Relaxed structures from a DFT study of Cr on Si's site at the Si core of the basal 30° Shockley partial in SiC (P63mc)

They can include metastable forms and reference structures, such as a clean host or a free molecule. Learned potentials proposed many of the starting structures, and made any amorphous part.

The defect in the dipole's cell (C448CrSi447, charge -1, net moment 3 μB), relaxed in r2SCAN:
896
Lattice="19.1785 -20.1684 -0.681 18.2296 20.1684 0.7312 0 0 12.3107" pbc="T T T"
Si 11.869 0.265 0.046
Si 20.819 -2.199 0.132
C 15.396 -0.33 0.086
C 17.268 -17.956 0.191
Si 20.832 -17.333 0.194
C 20.887 -15.442 0.248
C 20.897 -5.353 0.241
Si 19.106 -4.729 0.228
C 19.052 -2.833 0.158
C 24.432 -2.799 0.185
Si 15.492 -2.219 0.193
Si 26.216 -2.142 0.198
C 15.552 -15.434 0.288
Si 19.111 -14.81 0.259
C 19.141 -12.913 0.29
C 24.501 -12.928 0.312
Si 15.583 -12.289 0.326
Si 20.924 -12.29 0.29
C 15.593 -10.402 0.325
C 20.932 -10.398 0.301
Si 17.369 -9.772 0.302
Si 22.713 -9.763 0.322
C 17.362 -7.878 0.284
C 22.706 -7.862 0.315
Si 15.583 -7.261 0.298
Si 20.919 -7.244 0.282
C 15.563 -5.375 0.271
Si 13.782 -4.756 0.311
Si 24.474 -4.696 0.276
C 13.743 -2.862 0.275
Si 10.25 -2.318 0.336
C 13.806 -12.901 0.367
C 10.257 -10.389 0.428
C 26.287 -10.405 0.382
Si 12.037 -9.775 0.377
Si 28.071 -9.768 0.448
C 12.033 -7.891 0.356
Si 10.253 -7.286 0.417
Si 26.283 -7.215 0.389
C 10.249 -5.413 0.421
C 26.276 -5.31 0.357
C 28.066 -7.858 0.473
Si 8.479 -4.785 0.495
Si 29.887 -4.679 0.537
C 8.486 -2.906 0.534
C 31.666 -5.345 0.592
C 29.918 -2.769 0.588
Si 4.996 -2.221 0.649
Si 8.667 0.247 0.591
C 3.219 -2.844 0.664
Si 31.747 -2.163 0.681
C 5.073 -0.327 0.747
C 31.916 -0.31 0.829
Si 3.323 0.312 0.775
Si 35.41 0.32 0.835
Cr 29.974 0.283 0.899
C 3.425 2.202 0.872
Si 7.05 2.787 0.936
C 8.848 2.114 0.988
Si 33.73 2.841 0.963
C 7.09 4.684 0.994
Si 5.302 5.337 0.963
Si 7.111 7.86 1.038
C 30.201 2.315 1.057
Si 28.493 2.977 1.148
Si 10.698 5.296 1.121
Si 32.013 5.371 1.075
C 10.69 7.21 1.122
C 28.48 4.841 1.168
Si 26.71 5.425 1.243
C 26.705 7.304 1.233
Si 12.473 7.853 1.204
Si 28.488 7.903 1.174
C 12.464 9.752 1.213
Si 24.927 10.399 1.228
C 24.928 12.281 1.223
Si 12.468 12.929 1.244
C 24.995 2.257 1.318
C 12.498 4.683 1.257
C 23.181 4.755 1.323
Si 16.079 5.349 1.327
Si 21.406 5.373 1.343
C 16.053 7.245 1.282
C 21.384 7.265 1.309
Si 17.829 7.876 1.303
Si 23.155 7.896 1.284
C 17.818 9.765 1.291
C 23.149 9.777 1.266
Si 14.247 10.392 1.259
Si 19.596 10.4 1.291
C 14.251 12.292 1.279
C 19.603 12.293 1.298
Si 17.826 12.917 1.306
Si 23.158 12.909 1.269
C 17.851 14.806 1.336
C 23.173 14.792 1.299
Si 16.076 15.443 1.335
Si 21.408 15.432 1.335
Si 25.071 0.358 1.442
C 14.342 2.189 1.422
C 19.707 2.216 1.428
Si 12.525 2.785 1.353
Si 17.92 2.837 1.427
Si 23.225 2.866 1.373
C 17.866 4.726 1.358
C 16.128 17.336 1.396
Si 17.916 17.966 1.414
C 23.34 -0.297 1.525
Si 19.809 0.32 1.535
C 18 19.86 1.493
C 18.06 -0.322 1.574
Si 14.454 0.298 1.6
C 19.93 -17.959 1.718
Si 18.162 -17.33 1.737
C 16.394 -2.846 1.731
C 21.729 -2.822 1.694
Si 18.152 -2.21 1.685
Si 23.502 -2.18 1.688
C 12.664 -0.352 1.694
C 18.215 -15.438 1.793
Si 16.443 -14.807 1.825
Si 21.791 -14.816 1.796
C 21.819 -12.917 1.827
Si 18.25 -12.291 1.834
Si 23.605 -12.295 1.849
C 18.26 -10.401 1.839
Si 20.038 -9.768 1.837
C 14.695 -7.879 1.847
C 20.031 -7.872 1.823
Si 18.248 -7.253 1.815
C 18.226 -5.364 1.779
C 23.58 -5.335 1.817
Si 16.442 -4.739 1.792
Si 21.783 -4.717 1.774
C 27.197 -2.732 1.813
Si 12.829 -2.234 1.807
C 16.471 -12.911 1.856
Si 12.925 -12.276 1.917
C 12.928 -10.395 1.908
C 23.609 -10.398 1.867
Si 14.702 -9.771 1.867
Si 25.393 -9.761 1.911
C 25.386 -7.852 1.918
Si 12.913 -7.266 1.883
Si 23.598 -7.23 1.859
C 12.894 -5.379 1.867
Si 11.114 -4.758 1.943
Si 27.188 -4.657 1.9
C 11.067 -2.832 1.95
Si 9.365 -9.775 1.975
C 9.362 -7.897 1.962
Si 7.589 -7.276 2.022
Si 28.965 -7.221 2.029
C 7.597 -5.4 2.044
C 28.974 -5.317 2.046
Si 5.837 -4.75 2.104
Si 7.664 -2.259 2.116
Si 32.577 -4.716 2.155
C 5.876 -2.856 2.162
C 32.626 -2.827 2.222
Si 2.344 -2.208 2.213
Si 29.04 -2.158 2.167
C 7.827 -0.367 2.194
Si 34.421 -2.191 2.262
C 2.419 -0.313 2.291
Si 0.663 0.319 2.313
Si 6.024 0.287 2.275
C 34.517 -0.3 2.368
Si 32.729 0.329 2.38
Si 27.661 0.546 2.389
C 6.125 2.174 2.443
Si 4.342 2.819 2.428
C 32.843 2.223 2.5
C 4.394 4.713 2.486
C 29.194 -0.351 2.638
Si 9.781 2.727 2.618
Si 31.085 2.864 2.569
C 9.792 4.645 2.624
C 31.131 4.766 2.63
Si 8.001 5.309 2.557
C 8.008 7.22 2.583
C 27.612 2.369 2.706
Si 29.373 5.419 2.696
C 29.377 7.3 2.706
Si 9.793 7.849 2.65
C 9.787 9.753 2.676
Si 11.569 10.393 2.742
Si 25.852 2.919 2.827
C 25.825 4.794 2.8
Si 13.396 5.329 2.798
Si 24.056 5.397 2.846
C 13.376 7.23 2.758
C 18.721 7.255 2.849
C 24.042 7.283 2.822
Si 15.155 7.866 2.809
Si 20.494 7.884 2.846
Si 25.818 7.904 2.778
C 15.144 9.758 2.804
C 20.486 9.771 2.829
C 25.815 9.779 2.76
Si 16.925 10.395 2.827
Si 22.262 10.402 2.809
C 11.569 12.299 2.768
C 16.931 12.291 2.84
C 22.267 12.291 2.81
Si 15.151 12.918 2.827
Si 20.494 12.916 2.838
C 11.608 2.135 2.895
C 22.356 2.231 2.932
Si 15.241 2.824 2.95
C 15.192 4.713 2.867
C 20.528 4.736 2.894
Si 18.747 5.361 2.89
C 15.176 14.807 2.858
C 20.516 14.802 2.868
Si 18.746 15.437 2.885
C 18.794 17.33 2.942
C 26.044 -0.242 2.975
Si 22.448 0.335 3.047
C 17.039 2.206 2.975
Si 20.579 2.847 2.953
C 15.405 -0.334 3.131
C 20.7 -0.311 3.093
Si 17.152 0.31 3.088
C 19.05 -2.834 3.238
Si 20.816 -2.199 3.213
C 17.271 -17.955 3.268
Si 20.834 -17.334 3.269
C 20.888 -15.442 3.325
Si 19.112 -14.81 3.336
C 15.563 -5.375 3.346
C 20.895 -5.354 3.32
Si 19.105 -4.729 3.307
C 13.743 -2.867 3.332
C 24.446 -2.787 3.261
Si 15.493 -2.223 3.258
Si 26.238 -2.113 3.275
Si 11.793 0.254 3.294
C 15.555 -15.431 3.365
C 13.809 -12.895 3.447
C 19.141 -12.913 3.368
C 24.499 -12.925 3.39
Si 15.586 -12.287 3.403
Si 20.924 -12.291 3.368
C 15.594 -10.401 3.4
C 20.932 -10.399 3.379
Si 17.369 -9.772 3.379
Si 22.713 -9.764 3.399
C 12.033 -7.891 3.434
C 17.363 -7.878 3.36
C 22.705 -7.863 3.393
Si 15.583 -7.261 3.376
Si 20.918 -7.244 3.36
C 26.281 -5.303 3.432
Si 13.783 -4.758 3.384
Si 24.48 -4.688 3.353
C 10.256 -10.388 3.507
C 26.288 -10.406 3.459
Si 12.037 -9.775 3.453
Si 28.071 -9.768 3.525
C 28.066 -7.858 3.549
Si 10.253 -7.287 3.486
Si 26.285 -7.212 3.466
C 10.248 -5.415 3.491
Si 8.476 -4.791 3.584
Si 29.897 -4.705 3.624
C 8.474 -2.917 3.645
Si 10.229 -2.317 3.597
C 31.675 -5.358 3.67
C 3.219 -2.844 3.735
C 29.946 -2.822 3.696
Si 4.998 -2.221 3.718
Si 31.748 -2.184 3.769
C 5.083 -0.327 3.79
Si 3.327 0.312 3.832
Si 8.594 0.262 3.84
C 31.862 -0.295 3.937
Si 35.42 0.322 3.909
C 3.428 2.202 3.946
Si 30.105 0.354 4.034
Si 7.035 2.802 4.021
Si 33.735 2.844 4.035
Si 5.299 5.342 4.041
C 8.812 2.138 4.084
C 30.206 2.245 4.124
C 7.082 4.694 4.073
Si 7.111 7.859 4.116
C 10.219 -0.507 4.159
Si 28.477 2.924 4.231
C 28.486 4.804 4.247
Si 10.7 5.296 4.195
Si 32.02 5.381 4.152
C 10.691 7.21 4.198
C 12.504 4.687 4.328
Si 26.715 5.414 4.32
C 26.709 7.296 4.311
Si 12.473 7.852 4.281
Si 28.488 7.906 4.252
C 12.465 9.751 4.291
C 23.149 9.777 4.343
Si 14.249 10.39 4.337
Si 24.927 10.4 4.305
C 24.929 12.283 4.3
Si 12.473 12.922 4.322
Si 23.158 12.909 4.344
C 24.998 2.263 4.393
Si 12.538 2.795 4.424
Si 23.227 2.865 4.449
C 17.865 4.724 4.436
C 23.182 4.754 4.401
Si 16.077 5.348 4.405
Si 21.406 5.373 4.42
C 16.052 7.244 4.36
C 21.384 7.265 4.387
Si 17.828 7.876 4.381
Si 23.155 7.896 4.362
C 17.818 9.765 4.368
Si 19.596 10.399 4.369
C 14.254 12.288 4.357
C 19.603 12.292 4.376
Si 17.826 12.916 4.384
C 17.852 14.805 4.414
C 23.173 14.793 4.372
Si 16.078 15.441 4.411
Si 21.408 15.432 4.41
Si 25.119 0.371 4.496
C 14.358 2.191 4.494
C 19.705 2.215 4.508
Si 17.917 2.835 4.505
C 16.132 17.334 4.472
Si 17.919 17.966 4.491
C 23.365 -0.288 4.587
Si 19.8 0.32 4.615
C 18.005 19.86 4.572
C 18.043 -0.32 4.655
Si 14.539 0.297 4.662
C 19.934 -17.96 4.796
Si 18.165 -17.331 4.815
Si 21.785 -4.716 4.85
C 16.383 -2.842 4.81
C 21.734 -2.82 4.769
Si 18.144 -2.209 4.764
Si 23.508 -2.173 4.76
C 12.848 -0.367 4.75
C 18.217 -15.439 4.871
Si 16.445 -14.807 4.903
Si 21.788 -14.812 4.874
C 16.472 -12.91 4.934
C 21.817 -12.914 4.905
Si 18.251 -12.29 4.912
Si 23.605 -12.295 4.927
C 18.26 -10.401 4.917
C 23.61 -10.398 4.945
Si 14.707 -9.777 4.945
Si 20.038 -9.768 4.915
C 14.706 -7.892 4.924
C 20.029 -7.872 4.901
Si 18.246 -7.252 4.893
Si 23.598 -7.23 4.934
C 12.928 -5.418 4.944
C 18.222 -5.363 4.857
C 23.582 -5.336 4.891
Si 16.437 -4.737 4.87
C 27.2 -2.729 4.89
Si 12.874 -2.261 4.881
Si 12.926 -12.274 4.994
C 12.928 -10.394 4.986
Si 25.393 -9.761 4.988
C 9.364 -7.89 5.041
C 25.387 -7.85 4.994
Si 12.93 -7.286 4.961
Si 11.154 -4.838 5.017
Si 27.191 -4.655 4.976
C 11.168 -3.008 5.019
Si 9.366 -9.771 5.054
Si 7.588 -7.278 5.101
Si 28.964 -7.227 5.108
C 7.59 -5.405 5.125
C 28.972 -5.329 5.125
Si 5.828 -4.756 5.182
Si 32.583 -4.723 5.231
C 5.843 -2.869 5.241
Si 7.601 -2.251 5.198
Si 29.032 -2.136 5.216
C 32.641 -2.832 5.298
Si 2.352 -2.208 5.291
Si 34.433 -2.2 5.338
C 7.615 -0.358 5.294
C 2.439 -0.313 5.368
C 34.534 -0.306 5.437
Si 0.674 0.317 5.39
Si 5.928 0.303 5.367
C 29.176 -0.259 5.55
Si 32.779 0.33 5.464
C 6.101 2.188 5.523
Si 4.332 2.831 5.508
C 32.852 2.223 5.574
Si 31.098 2.867 5.645
C 4.388 4.72 5.564
Si 8.002 5.309 5.634
Si 9.8 2.74 5.686
C 9.797 4.652 5.7
C 31.13 4.758 5.696
C 8.008 7.22 5.66
Si 9.793 7.848 5.728
C 27.593 2.372 5.783
Si 29.374 5.418 5.766
C 13.374 7.227 5.837
C 29.378 7.298 5.78
C 9.787 9.752 5.754
C 25.816 9.78 5.836
Si 11.569 10.392 5.82
C 11.569 12.296 5.846
C 10.245 -0.515 5.899
Si 25.842 2.926 5.903
C 15.19 4.712 5.947
C 25.823 4.798 5.88
Si 13.394 5.325 5.879
Si 24.054 5.399 5.924
C 18.722 7.255 5.927
C 24.042 7.284 5.899
Si 15.154 7.865 5.887
Si 20.495 7.884 5.923
Si 25.82 7.903 5.855
C 15.144 9.757 5.882
C 20.486 9.77 5.907
Si 16.925 10.394 5.905
Si 22.263 10.403 5.887
C 16.932 12.289 5.918
C 22.268 12.292 5.888
Si 15.152 12.915 5.905
Si 20.495 12.916 5.915
C 15.18 14.805 5.936
C 20.518 14.802 5.946
C 25.953 -0.286 6.044
C 11.639 2.154 5.955
C 22.361 2.23 6.009
Si 15.237 2.822 6.03
Si 20.582 2.846 6.031
C 20.529 4.735 5.971
Si 18.748 5.36 5.967
Si 18.748 15.438 5.962
C 18.798 17.331 6.02
Si 22.463 0.335 6.115
C 17.036 2.206 6.057
C 15.397 -0.33 6.242
C 20.71 -0.311 6.166
Si 11.869 0.265 6.201
Si 17.148 0.311 6.187
Si 27.6 0.551 6.153
C 17.272 -17.956 6.346
Si 20.833 -17.333 6.349
C 19.052 -2.833 6.313
C 24.432 -2.801 6.337
Si 15.492 -2.219 6.348
Si 20.819 -2.199 6.288
Si 26.213 -2.137 6.347
C 15.554 -15.433 6.443
C 20.888 -15.442 6.403
Si 19.112 -14.81 6.415
C 19.142 -12.913 6.446
Si 20.925 -12.29 6.446
C 17.362 -7.878 6.439
Si 20.919 -7.244 6.437
C 15.563 -5.375 6.427
C 20.896 -5.354 6.396
Si 19.106 -4.729 6.383
Si 24.474 -4.696 6.43
C 13.743 -2.862 6.431
C 13.807 -12.901 6.523
C 24.501 -12.928 6.467
Si 15.585 -12.289 6.482
C 15.593 -10.402 6.481
C 20.932 -10.398 6.457
C 26.287 -10.407 6.536
Si 12.037 -9.774 6.532
Si 17.369 -9.772 6.457
Si 22.713 -9.763 6.477
C 12.033 -7.891 6.512
C 22.705 -7.862 6.47
Si 15.583 -7.261 6.454
Si 26.285 -7.212 6.543
C 26.28 -5.302 6.508
Si 13.782 -4.756 6.466
Si 10.25 -2.318 6.491
C 10.257 -10.39 6.584
Si 28.07 -9.77 6.603
C 28.065 -7.861 6.627
Si 10.253 -7.286 6.573
C 10.249 -5.413 6.576
C 31.674 -5.355 6.747
Si 8.479 -4.785 6.65
Si 29.895 -4.701 6.691
C 8.486 -2.906 6.69
C 29.944 -2.809 6.747
Si 8.667 0.247 6.746
C 3.219 -2.845 6.819
Si 4.997 -2.222 6.804
Si 31.757 -2.191 6.838
C 5.074 -0.328 6.902
Si 3.324 0.312 6.93
C 31.895 -0.298 6.986
Si 35.422 0.321 6.989
C 3.425 2.202 7.027
Si 30.159 0.345 7.057
C 8.848 2.114 7.143
Si 7.049 2.787 7.091
Si 33.738 2.844 7.118
C 7.09 4.684 7.149
Si 5.302 5.337 7.118
C 30.21 2.246 7.185
Si 32.018 5.374 7.23
Si 7.111 7.859 7.193
Si 28.486 2.966 7.302
C 28.493 4.826 7.322
Si 10.698 5.296 7.276
C 10.69 7.21 7.277
Si 28.49 7.903 7.33
C 12.498 4.683 7.413
Si 26.714 5.417 7.398
C 16.053 7.245 7.438
C 26.709 7.297 7.388
Si 12.473 7.852 7.359
Si 23.155 7.895 7.44
C 12.465 9.751 7.368
C 17.818 9.764 7.446
C 23.149 9.776 7.421
Si 14.249 10.389 7.415
Si 19.597 10.399 7.447
Si 24.927 10.398 7.383
C 14.253 12.288 7.434
C 24.928 12.281 7.378
Si 12.472 12.922 7.399
Si 23.158 12.908 7.424
C 25.001 2.25 7.474
Si 12.525 2.785 7.508
Si 23.229 2.862 7.529
C 17.867 4.725 7.514
C 23.184 4.752 7.479
Si 16.079 5.349 7.482
Si 21.407 5.371 7.498
C 21.385 7.264 7.465
Si 17.829 7.876 7.459
C 19.603 12.292 7.453
Si 17.827 12.916 7.461
C 17.853 14.804 7.492
C 23.173 14.792 7.455
Si 16.079 15.439 7.49
Si 21.408 15.431 7.49
Si 25.086 0.349 7.596
C 14.342 2.189 7.577
C 19.708 2.215 7.584
Si 17.92 2.836 7.582
C 16.133 17.333 7.551
Si 17.921 17.964 7.569
C 18.006 19.859 7.648
C 18.062 -0.321 7.731
C 23.348 -0.298 7.682
Si 19.812 0.32 7.691
C 21.729 -2.823 7.848
Si 18.152 -2.21 7.841
Si 23.503 -2.182 7.842
C 12.664 -0.352 7.849
Si 14.454 0.298 7.755
C 19.932 -17.959 7.874
Si 18.164 -17.33 7.894
C 18.216 -15.439 7.948
C 18.226 -5.364 7.935
Si 16.442 -4.739 7.947
Si 21.783 -4.718 7.928
C 16.395 -2.846 7.887
Si 16.445 -14.807 7.982
Si 21.791 -14.816 7.952
C 16.472 -12.912 8.011
C 21.819 -12.917 7.983
Si 18.251 -12.291 7.99
Si 23.605 -12.295 8.004
C 18.26 -10.401 7.995
C 23.609 -10.398 8.022
Si 14.702 -9.772 8.023
Si 20.038 -9.768 7.992
C 14.695 -7.88 8.002
C 20.031 -7.872 7.978
Si 12.913 -7.266 8.039
Si 18.248 -7.253 7.971
Si 23.597 -7.232 8.013
C 12.894 -5.379 8.022
C 23.58 -5.337 7.97
C 27.207 -2.725 7.964
Si 12.829 -2.234 7.962
Si 12.925 -12.276 8.072
C 12.928 -10.396 8.063
Si 9.365 -9.775 8.131
Si 25.393 -9.762 8.065
C 9.362 -7.898 8.117
C 25.386 -7.853 8.07
Si 11.114 -4.758 8.098
Si 27.192 -4.656 8.053
C 11.067 -2.832 8.105
Si 7.589 -7.277 8.177
Si 28.964 -7.227 8.183
C 7.597 -5.4 8.2
C 28.973 -5.327 8.197
Si 5.837 -4.75 8.259
Si 32.579 -4.722 8.31
C 5.876 -2.856 8.317
Si 7.664 -2.259 8.271
Si 29.061 -2.156 8.28
C 7.827 -0.367 8.349
C 32.633 -2.829 8.377
Si 2.346 -2.208 8.369
Si 34.43 -2.2 8.418
C 2.421 -0.314 8.446
Si 6.024 0.287 8.431
C 34.528 -0.306 8.516
Si 0.667 0.319 8.469
Si 27.653 0.54 8.514
C 29.297 -0.297 8.565
Si 32.765 0.326 8.556
C 6.125 2.174 8.598
Si 4.342 2.819 8.583
C 4.394 4.712 8.641
C 32.849 2.219 8.652
Si 31.093 2.858 8.731
Si 8 5.309 8.713
C 8.008 7.22 8.738
Si 9.781 2.727 8.773
C 9.792 4.644 8.779
C 31.128 4.752 8.774
Si 9.792 7.849 8.806
C 9.787 9.752 8.832
C 27.625 2.364 8.865
Si 29.373 5.415 8.854
C 13.376 7.229 8.914
C 29.378 7.296 8.861
Si 25.82 7.902 8.934
C 25.815 9.777 8.914
Si 11.569 10.391 8.898
C 11.569 12.296 8.923
Si 25.86 2.913 8.983
C 15.192 4.713 9.022
C 20.528 4.735 9.049
C 25.83 4.789 8.956
Si 13.396 5.329 8.954
Si 18.748 5.36 9.045
Si 24.059 5.394 9.001
C 18.722 7.254 9.005
C 24.044 7.281 8.977
Si 15.155 7.866 8.964
Si 20.495 7.884 9.001
C 15.144 9.757 8.96
C 20.486 9.77 8.984
Si 16.925 10.394 8.983
Si 22.262 10.402 8.964
C 16.932 12.29 8.995
C 22.267 12.291 8.966
Si 15.152 12.916 8.983
Si 20.494 12.915 8.993
C 15.178 14.806 9.014
C 20.516 14.801 9.024
Si 18.747 15.437 9.041
C 11.608 2.135 9.05
C 17.039 2.206 9.131
C 22.359 2.229 9.087
Si 15.241 2.824 9.105
Si 20.581 2.846 9.109
C 18.795 17.33 9.098
C 20.705 -0.311 9.25
C 26.06 -0.254 9.151
Si 17.152 0.31 9.244
Si 22.456 0.334 9.204
C 15.405 -0.334 9.286
C 17.27 -17.955 9.423
Si 20.834 -17.334 9.425
C 19.051 -2.833 9.394
C 24.444 -2.791 9.411
Si 15.493 -2.223 9.413
Si 20.818 -2.199 9.368
Si 26.236 -2.127 9.433
Si 11.793 0.254 9.45
C 15.554 -15.433 9.519
C 20.888 -15.442 9.481
Si 19.111 -14.81 9.493
C 19.141 -12.913 9.524
C 24.499 -12.925 9.545
Si 20.924 -12.291 9.523
C 20.932 -10.399 9.534
Si 17.369 -9.772 9.534
C 17.362 -7.879 9.515
C 22.705 -7.864 9.548
Si 15.583 -7.261 9.531
Si 20.918 -7.245 9.516
C 15.563 -5.375 9.501
C 20.896 -5.354 9.475
Si 13.784 -4.758 9.539
Si 19.106 -4.729 9.462
Si 24.479 -4.692 9.506
C 13.743 -2.867 9.487
C 13.808 -12.901 9.598
Si 15.585 -12.289 9.557
C 15.593 -10.402 9.555
C 26.287 -10.406 9.614
Si 12.037 -9.775 9.608
Si 22.713 -9.764 9.555
C 12.033 -7.891 9.589
Si 10.253 -7.287 9.641
Si 26.284 -7.216 9.618
C 10.248 -5.415 9.647
C 26.278 -5.31 9.581
C 10.256 -10.389 9.661
Si 28.071 -9.769 9.681
C 28.066 -7.859 9.705
Si 8.476 -4.791 9.739
C 31.671 -5.357 9.824
Si 29.891 -4.706 9.769
C 8.474 -2.917 9.8
C 29.934 -2.824 9.824
Si 10.229 -2.317 9.752
C 3.22 -2.844 9.891
Si 4.998 -2.221 9.873
Si 31.743 -2.187 9.923
C 5.083 -0.327 9.946
Si 3.327 0.311 9.988
Si 8.594 0.262 9.995
C 31.863 -0.298 10.074
Si 30.097 0.339 10.134
Si 35.422 0.321 10.069
C 3.428 2.202 10.102
C 8.812 2.138 10.239
Si 7.035 2.802 10.177
Si 33.735 2.842 10.199
C 7.082 4.694 10.229
Si 5.299 5.342 10.196
C 10.219 -0.507 10.314
C 30.207 2.234 10.267
Si 32.017 5.373 10.309
Si 7.111 7.859 10.271
Si 28.483 2.922 10.39
C 28.488 4.803 10.404
Si 10.7 5.296 10.35
C 10.691 7.21 10.353
Si 12.473 7.852 10.437
Si 28.489 7.905 10.408
C 12.465 9.751 10.447
C 25.002 2.261 10.549
C 12.504 4.687 10.484
Si 26.717 5.412 10.478
C 16.052 7.244 10.516
C 21.384 7.265 10.542
C 26.71 7.295 10.466
Si 17.828 7.876 10.536
Si 23.155 7.896 10.517
C 17.818 9.764 10.524
C 23.15 9.777 10.498
Si 14.249 10.39 10.492
Si 19.596 10.399 10.524
Si 24.927 10.4 10.46
C 14.253 12.288 10.512
C 19.603 12.292 10.532
C 24.929 12.282 10.454
Si 12.471 12.922 10.477
Si 17.826 12.916 10.54
Si 23.158 12.909 10.5
C 23.174 14.793 10.528
C 14.358 2.191 10.649
Si 12.538 2.796 10.58
Si 23.23 2.864 10.604
C 17.865 4.724 10.591
C 23.183 4.753 10.555
Si 16.077 5.348 10.56
Si 21.407 5.372 10.575
C 17.852 14.804 10.57
Si 16.078 15.44 10.569
Si 21.408 15.432 10.566
C 16.132 17.333 10.63
Si 17.919 17.965 10.648
C 23.374 -0.29 10.748
Si 25.13 0.369 10.664
C 19.705 2.215 10.662
Si 17.917 2.835 10.66
C 18.007 19.859 10.726
C 18.043 -0.32 10.81
Si 14.538 0.297 10.817
Si 19.8 0.319 10.77
C 21.735 -2.82 10.924
Si 18.145 -2.209 10.919
Si 23.51 -2.176 10.916
C 12.848 -0.367 10.905
C 19.933 -17.96 10.952
Si 18.163 -17.332 10.972
C 18.216 -15.439 11.027
Si 21.788 -14.812 11.03
Si 18.246 -7.253 11.049
C 18.222 -5.363 11.013
C 23.582 -5.336 11.046
Si 16.437 -4.738 11.026
Si 21.786 -4.716 11.005
C 16.384 -2.842 10.966
C 27.17 -2.764 11.042
Si 12.874 -2.261 11.036
Si 16.443 -14.808 11.06
C 16.471 -12.911 11.089
C 21.817 -12.914 11.061
Si 12.925 -12.276 11.148
Si 18.25 -12.291 11.068
Si 23.605 -12.295 11.083
C 12.929 -10.395 11.14
C 18.259 -10.401 11.072
C 23.609 -10.398 11.1
Si 14.707 -9.778 11.1
Si 20.038 -9.769 11.07
Si 25.393 -9.761 11.144
C 14.706 -7.893 11.079
C 20.029 -7.872 11.056
C 25.387 -7.851 11.149
Si 12.93 -7.287 11.116
Si 23.598 -7.231 11.09
C 12.928 -5.418 11.099
Si 27.177 -4.67 11.131
Si 9.366 -9.771 11.209
C 9.365 -7.89 11.196
Si 11.154 -4.838 11.173
C 11.168 -3.008 11.175
Si 7.588 -7.278 11.256
Si 28.964 -7.223 11.264
C 7.59 -5.405 11.28
C 28.969 -5.323 11.278
Si 5.828 -4.756 11.337
Si 28.986 -2.157 11.318
Si 32.578 -4.719 11.387
C 5.843 -2.869 11.397
Si 7.601 -2.251 11.353
Si 2.352 -2.208 11.447
C 7.615 -0.358 11.449
C 29.024 -0.325 11.437
C 32.631 -2.832 11.45
Si 34.425 -2.194 11.493
C 2.438 -0.313 11.523
Si 0.672 0.317 11.547
Si 5.928 0.303 11.522
C 34.53 -0.303 11.585
Si 32.755 0.325 11.633
C 6.101 2.188 11.678
C 32.847 2.221 11.729
Si 4.332 2.831 11.663
C 4.388 4.72 11.719
Si 9.8 2.74 11.841
Si 31.083 2.844 11.82
C 31.129 4.754 11.848
Si 8.002 5.31 11.79
C 8.008 7.221 11.816
C 27.593 2.376 11.939
C 9.797 4.652 11.856
Si 29.374 5.417 11.925
C 29.378 7.299 11.935
Si 9.793 7.848 11.883
C 9.787 9.753 11.91
C 25.821 4.799 12.035
Si 13.394 5.325 12.034
C 13.374 7.228 11.993
Si 15.154 7.865 12.043
Si 25.818 7.905 12.01
C 15.143 9.758 12.038
C 25.816 9.781 11.991
Si 11.569 10.393 11.976
Si 22.263 10.403 12.042
C 11.568 12.298 12.002
C 22.268 12.292 12.043
C 10.245 -0.515 12.054
C 11.639 2.154 12.11
Si 25.845 2.927 12.059
C 15.19 4.712 12.103
C 20.529 4.736 12.126
Si 18.748 5.36 12.122
Si 24.054 5.4 12.079
C 18.722 7.255 12.082
C 24.041 7.285 12.054
Si 20.495 7.884 12.078
C 20.486 9.771 12.062
Si 16.925 10.395 12.06
C 16.931 12.29 12.073
Si 15.151 12.917 12.061
Si 20.495 12.916 12.071
C 15.176 14.806 12.091
C 20.517 14.803 12.101
Si 18.748 15.438 12.119
C 25.967 -0.277 12.232
Si 27.634 0.544 12.231
C 17.036 2.206 12.212
C 22.36 2.23 12.163
Si 15.237 2.823 12.185
Si 20.581 2.846 12.185
C 18.797 17.332 12.176
C 20.708 -0.311 12.32
Si 17.147 0.311 12.341
Si 22.461 0.335 12.27
